Computed values

Formula  Symmetry  Case  Theory  Remark  Minimum anti-site pair energy [eV]
Al7Ba2Si  P-4m2, #115  -  r²SCAN  -  -0.31
Ni19Ge12  C2  -  r²SCAN  another defect is cheaper  2.08
CuPt4CoFe2  P4mm, #99  -  r²SCAN  -  -0.45
Al2Ba5Sb6  Pbam, #55  elements: metals  r2SCAN+rVV10  -  2.00
BeCd3Te4  I-42m, #121  elements: metals  r2SCAN+rVV10  -  0.22
CsCl-type RhY  -  elements: metals  r²SCAN  -  3.88
SnK2Te5  I4/mcm, #140  -  r2SCAN+rVV10  -  1.33
HfAsSe  Immm  -  r²SCAN  -  4.12
sulvanite-type TaCu3Te4  -  -  r²SCAN  another defect is cheaper  3.04
Ta4AlGe  I422  -  r²SCAN  -  0.16
chalcopyrite-type ZnGeP2  -  elements: metals  r2SCANh  -  1.12